Computed values

When vanadium-doped 2H-MoSe2 (P63/mmc) at a doping level of 3.2×10²⁰ atoms/cm³ (2% Mo-site substitution) (bulk layered crystal, periodic array of neutral dopants, at the undoped r2SCAN+rVV10 lattice, no spin-orbit coupling) is calculated with TASK on r²SCAN+rVV10 geometries (remark: not checked against measurements), the dopant scattering potential for holes (rms matrix element times cell volume, between states 0.44 Å⁻¹ apart and 0.25 eV from the band edge) is 150 eV Å³. When Nb-substituted 2H-MoSe2 (P63/mmc, 2% of Mo replaced, N_Nb = 3.2×10²⁰ cm⁻³) (bulk layered crystal, periodic array of neutral dopants, at the undoped r2SCAN+rVV10 lattice, no spin-orbit coupling) is calculated with LAK on r²SCAN+rVV10 geometries (remark: not checked against measurements), the dopant scattering potential for holes (rms matrix element times cell volume, between states 0.44 Å⁻¹ apart and 0.25 eV from the band edge) is 110 eV Å³. When Ga-substituted SiGe (F-43m, 1.56% Ga occupancy on the Ge site, 3.7×10²⁰ cm⁻³) (ordered alloy, periodic array of neutral dopants, at the undoped r2SCAN lattice, no spin-orbit coupling) is calculated with TASK on r²SCAN geometries (remark: not checked against measurements), the dopant scattering potential for holes (rms matrix element times cell volume, between states 0.49 Å⁻¹ apart and 0.26 eV from the band edge) is 48 eV Å³. When Al-substituted SiGe (F-43m, 3.7% Al occupancy on the Si site, 8.7×10²⁰ cm⁻³) (ordered alloy, periodic array of neutral dopants, at the undoped r2SCAN lattice, no spin-orbit coupling) is calculated with TASK on r²SCAN geometries (remark: not checked against measurements), the dopant scattering potential for holes (rms matrix element times cell volume, between states 0.65 Å⁻¹ apart and 0.43 eV from the band edge) is 43 eV Å³. When Zn-substituted GaAs (F-43m, 3.7% Zn occupancy on the Ga site, 8.1×10²⁰ cm⁻³) (periodic array of neutral dopants, at the undoped r2SCAN lattice, no spin-orbit coupling) is calculated with TASK on r²SCAN geometries (remark: not checked against measurements), the dopant scattering potential for holes (rms matrix element times cell volume, between states 0.64 Å⁻¹ apart and 0.34 eV from the band edge) is 34 eV Å³. We ran HSE06 on r²SCAN geometries on Cd-doped InP (F-43m, 6.25% of In sites substituted, 1.2×10²¹ cm⁻³) (periodic array of neutral dopants, at the undoped r2SCAN+rVV10 lattice, no spin-orbit coupling) (remark: not checked against measurements) and found that its dopant scattering potential for holes (rms matrix element times cell volume, between states 0.76 Å⁻¹ apart and 0.25 eV from the band edge) is 70 eV Å³. We ran r2SCAN on B-doped 3C-SiC (F-43m, 4.5×10²⁰ cm⁻³, 0.926% of Si sites substituted) (periodic array of neutral dopants, at the undoped r2SCAN lattice, no spin-orbit coupling) (remark: not checked against measurements) and found that its dopant scattering potential for holes (rms matrix element times cell volume, between states 0.48 Å⁻¹ apart and 0.05 eV from the band edge) is 54 eV Å³. When Ge:Al (Fd-3m, [Al] = 6.8×10²⁰ cm⁻³, 1.56% of Ge sites) (periodic array of neutral dopants, at the undoped r2SCAN lattice, no spin-orbit coupling, conduction band edge taken at L) is calculated with TASK on r²SCAN geometries (remark: not checked against measurements), the dopant scattering potential for holes (rms matrix element times cell volume, between states 0.55 Å⁻¹ apart and 0.38 eV from the band edge) is 49 eV Å³. When Si3Ge:Ga (P-4m2, [Ga] = 2.5×10²⁰ cm⁻³, 2.08% of Ge sites) (ordered alloy, periodic array of neutral dopants, at the undoped r2SCAN lattice, no spin-orbit coupling) is calculated with r2SCAN (remark: not checked against measurements), the dopant scattering potential for holes (rms matrix element times cell volume, between states 0.40 Å⁻¹ apart and 0.08 eV from the band edge) is 200 eV Å³. We ran HSE06 on r²SCAN+rVV10 geometries on 2H-MoS2 (P63/mmc) with P on 2.08% of the S sites (7.7×10²⁰ cm⁻³) (bulk layered crystal, periodic array of neutral dopants, at the undoped r2SCAN+rVV10 lattice, no spin-orbit coupling) (remark: not checked against measurements) and found that its dopant scattering potential for holes (rms matrix element times cell volume, between states 0.66 Å⁻¹ apart and 0.62 eV from the band edge) is 130 eV Å³. When InAs (F-43m) with Zn on 1.56% of the In sites (2.8×10²⁰ cm⁻³) (periodic array of neutral dopants, at the undoped r2SCAN+rVV10 lattice, no spin-orbit coupling) is calculated with LAK on r²SCAN geometries (remark: not checked against measurements), the dopant scattering potential for holes (rms matrix element times cell volume, between states 0.45 Å⁻¹ apart and 0.17 eV from the band edge) is 37 eV Å³. When As-substituted 2H-MoS2 (P63/mmc, 2.08% of S replaced, N_As = 7.7×10²⁰ cm⁻³) (bulk layered crystal, periodic array of neutral dopants, at the undoped r2SCAN+rVV10 lattice, no spin-orbit coupling) is calculated with LAK on r²SCAN+rVV10 geometries (remark: not checked against measurements), the dopant scattering potential for holes (rms matrix element times cell volume, between states 0.66 Å⁻¹ apart and 0.62 eV from the band edge) is 46 eV Å³. When 4H-SiC (P63mc) doped with boron to 1.3×10²¹ cm⁻³ (2.78% of the silicon sites) (periodic array of neutral dopants, site beside 4 C (hexagonal), at the undoped r2SCAN lattice, site symmetry 3m, no spin-orbit coupling) is calculated with HSE06 on r²SCAN geometries (remark: not checked against measurements; another form is close in energy, and other methods may prefer it), the dopant scattering potential for holes (rms matrix element times cell volume, between states 0.79 Å⁻¹ apart and 0.27 eV from the band edge) is 62 eV Å³. We ran LAK on r²SCAN geometries on Mg-substituted GaAs (F-43m, 3.12% Mg occupancy on the Ga site, 6.9×10²⁰ cm⁻³) (periodic array of neutral dopants, at the undoped r2SCAN lattice, no spin-orbit coupling) (remark: not checked against measurements) and found that its dopant scattering potential for holes (rms matrix element times cell volume, between states 0.55 Å⁻¹ apart and 0.27 eV from the band edge) is 41 eV Å³. We ran TASK on r²SCAN geometries on SiC (polytype 4H, P63mc) with 3.8×10²⁰ cm⁻³ of Ga impurities at 0.781% occupancy of the Si sublattice (periodic array of neutral dopants, site beside 4 C (hexagonal), at the undoped r2SCAN lattice, site symmetry 3m, no spin-orbit coupling) (remark: not checked against measurements; another form is close in energy, and other methods may prefer it) and found that its dopant scattering potential for holes (rms matrix element times cell volume, between states 0.31 Å⁻¹ apart and 0.06 eV from the band edge) is 110 eV Å³. We ran TASK on r²SCAN geometries on Ge:B (Fd-3m, [B] = 2.0×10²⁰ cm⁻³, 0.463% of Ge sites) (periodic array of neutral dopants, at the undoped r2SCAN lattice, no spin-orbit coupling, conduction band edge taken at L) (remark: not checked against measurements) and found that its dopant scattering potential for holes (rms matrix element times cell volume, between states 0.37 Å⁻¹ apart and 0.16 eV from the band edge) is 46 eV Å³. When In-doped Si3Ge (P-4m2, 1.5×10²¹ cm⁻³, 12.5% of Ge sites substituted) (ordered alloy, periodic array of neutral dopants, at the undoped r2SCAN lattice, no spin-orbit coupling) is calculated with LAK on r²SCAN geometries (remark: not checked against measurements), the dopant scattering potential for holes (rms matrix element times cell volume, between states 0.81 Å⁻¹ apart and 0.34 eV from the band edge) is 160 eV Å³. When Nb-substituted 2H-WS2 (P63/mmc, 3.12% of W replaced, N_Nb = 5.7×10²⁰ cm⁻³) (bulk layered crystal, periodic array of neutral dopants, at the undoped r2SCAN+rVV10 lattice, no spin-orbit coupling) is calculated with r²SCAN on r²SCAN+rVV10 geometries (remark: not checked against measurements), the dopant scattering potential for holes (rms matrix element times cell volume, between states 0.57 Å⁻¹ apart and 0.52 eV from the band edge) is 87 eV Å³. When Ga-doped Si3Ge (P-4m2, 1.5×10²¹ cm⁻³, 12.5% of Ge sites substituted) (ordered alloy, periodic array of neutral dopants, at the undoped r2SCAN lattice, no spin-orbit coupling) is calculated with r2SCAN (remark: not checked against measurements), the dopant scattering potential for holes (rms matrix element times cell volume, between states 0.81 Å⁻¹ apart and 0.34 eV from the band edge) is 88 eV Å³. We ran r2SCAN on Be-doped GaAs (F-43m, 6.25% of Ga sites substituted, 1.4×10²¹ cm⁻³) (periodic array of neutral dopants, at the undoped r2SCAN lattice, no spin-orbit coupling) (remark: not checked against measurements) and found that its dopant scattering potential for holes (rms matrix element times cell volume, between states 0.78 Å⁻¹ apart and 0.29 eV from the band edge) is 13 eV Å³. We ran TASK on r²SCAN+rVV10 geometries on Ta-substituted 2H-MoSe2 (P63/mmc, 2% of Mo replaced, N_Ta = 3.2×10²⁰ cm⁻³) (bulk layered crystal, periodic array of neutral dopants, at the undoped r2SCAN+rVV10 lattice, no spin-orbit coupling) (remark: not checked against measurements) and found that its dopant scattering potential for holes (rms matrix element times cell volume, between states 0.44 Å⁻¹ apart and 0.25 eV from the band edge) is 130 eV Å³. We ran LAK on r²SCAN geometries on Si3Ge (P-4m2) with Al on 4.17% of the Si sites (1.5×10²¹ cm⁻³) (ordered alloy, periodic array of neutral dopants, site beside 2 Si and 2 Ge, at the undoped r2SCAN lattice, site symmetry mm2, no spin-orbit coupling) (remark: not checked against measurements; another form is close in energy, and other methods may prefer it) and found that its dopant scattering potential for holes (rms matrix element times cell volume, between states 0.81 Å⁻¹ apart and 0.34 eV from the band edge) is 110 eV Å³. We ran LAK on r²SCAN geometries on Ge (Fd-3m) with B on 1.56% of the Ge sites (6.8×10²⁰ cm⁻³) (periodic array of neutral dopants, at the undoped r2SCAN lattice, no spin-orbit coupling, conduction band edge taken at L) (remark: not checked against measurements) and found that its dopant scattering potential for holes (rms matrix element times cell volume, between states 0.55 Å⁻¹ apart and 0.38 eV from the band edge) is 42 eV Å³. When Ge-substituted GaAs (F-43m, 3.12% Ge occupancy on the As site, 6.9×10²⁰ cm⁻³) (periodic array of neutral dopants, at the undoped r2SCAN lattice, no spin-orbit coupling) is calculated with TASK on r²SCAN geometries (remark: not checked against measurements), the dopant scattering potential for holes (rms matrix element times cell volume, between states 0.55 Å⁻¹ apart and 0.27 eV from the band edge) is 84 eV Å³.